hexagonal titanium aluminide (P-6m2)
functional: DFT (PBEsol)
density of states within about 0.2 eV of the Fermi energy: 1.214 states/eV per atom
average Fermi velocity: 3.001 10⁵ m/s